* Mg₂CdSeS₂ (space group Cmc2₁), Cd-site vacancy: DFT-HSE06 transition level ε(0/+2) measured from the VBM 1.18 eV, transition level ε(0/+2) measured down from the CBM 2.26 eV, transition level ε(-1/0) measured from the VBM 1.49 eV, transition level ε(-1/0) measured down from the CBM 1.94 eV, transition level ε(-2/-1) measured from the VBM 1.63 eV, transition level ε(-2/-1) measured down from the CBM 1.80 eV
* TaS₂ (space group R3m), layer: kind 1 of 2: r2SCAN+rVV10 computed E_g (monolayer) 0.00 eV
* Bi₃AsSe₃(101̄) surface (space group P2₁/m), terminated by Se over Se and Bi, from the bulk band edges: DFT-HSE06 valence band maximum below the vacuum level 5.51 eV
* monoclinic Ga₂O₃, F substitutional on O paired with a Sn substitutional on Ga: DFT-HSE06 total magnetic moment in charge state +2 0 μB, total magnetic moment in charge state 0 0 μB
* zinc-blende Si₀.₅Ge₀.₅, P substitutional on Si paired with a Si-site vacancy, alloy with ordered site occupancy: DFT-HSE06 (remark: P_Si–v_Si(-1) can rearrange into a lower defect; P_Si–v_Si(-2) can rearrange into a lower defect; P_Si–v_Si can rearrange into a lower defect) transition level ε(-2/-1) measured from the VBM 0.82 eV, transition level ε(-2/-1) measured down from the CBM 0.28 eV
* ullmannite-type IrSbSe (space group P2₁3), O substitutional on Se, under the most favorable growth conditions for the defect: r2SCAN with HSE06 band edges charge-state 0 formation energy (E_F at the VB maximum) 1.59 eV
* LiMg₄Ru₂H₁₃(0001) surface (space group P6₃/mmc), terminated by MgH₃ over Ru: DFT-r2SCAN outward displacement of the outermost Mg atoms relative to the slab centre -0.34 angstrom, outward displacement of the outermost H atoms relative to the slab centre 0.08 angstrom
* Sr₃Ta₂O₈(111̄) surface (space group C2/c), terminated by Sr (out of SrO) over O (out of SrO) and O, from the bulk band edges: DFT-HSE06 valence band maximum below the vacuum level 5.73 eV
* C (space group Fd-3m), C vacancy: DFT-HSE06 transition level ε(-2/-1) measured from the VBM 4.88 eV, transition level ε(-2/-1) measured down from the CBM 0.43 eV
* monoclinic ZrO2 (space group P21/c), Nb on Zr's site next to Sr on Zr's site: PBE0 (remark: the host may rearrange around Nb_Zr–Sr_Zr(+1)) transition level ε(-1/+1) measured from the VBM 1.45 eV
* cuprostibite (Cu₂Sb), (101) surface plane, terminated by Sb over Cu: DFT-r2SCAN work function Φ 4.75 eV
* olivine-type Mg₂SiSe₄(121) surface, terminated by Se over 2 Se: DFT-r2SCAN surface energy per unit area 0.43 J/m²
* NiGe₂ (space group Cmce), dilute In impurity: DFT-r2SCAN (remark: it replaces Ge) heat of solution ΔH_sol at the solubility limit -0.12 eV, volume change 5.3 Å³ per solute atom
* wurtzite-kesterite Ag₂ZnSiS₄, Fe substitutional on Zn: DFT-HSE06 transition level ε(0/+1) measured from the VBM 0.28 eV, transition level ε(0/+1) measured down from the CBM 2.67 eV, transition level ε(-1/0) measured from the VBM 2.87 eV, transition level ε(-1/0) measured down from the CBM 0.09 eV
* AgZnGaS₃ (space group Cm), Zn-site vacancy: r2SCAN with HSE06 band edges (remark: further charges may be stable) transition level ε(-2/-1) measured from the VBM 0.87 eV, transition level ε(-2/-1) measured down from the CBM 1.06 eV
* EuCo2As2 (space group I4/mmm), (101) surface, ending in As over Co: DFT-r2SCAN outward displacement of the outermost As atoms relative to the slab centre 0.03 angstrom